Calculated properties

Q: What does PBEsol give for Al migration along the hcp Ru (10-12)[1-210] symmetric tilt GB (remark: the same calculation in r2SCAN missed its lab check)?
A: The Al_Ru–V_Ru pair migration barrier along [1-210] is 2.27 eV, the Al_Ru–V_Ru pair migration barrier along [10-1-1] is 2.70 eV and the migration energy of the Al interstitial or interstitialcy along [1-210] is 0.55 eV.